formula & space group & theory & result \\
\hline
CaPd2P4 & I4/mmm & PET-MAD-S 1.6 (machine-learned potential) & V/N 18.9 A^3/atom \\
tetragonal TiSiS$_4$ & #141 & TASK & hole eff. mass (directional harmonic avg.) 0.976 m₀ \\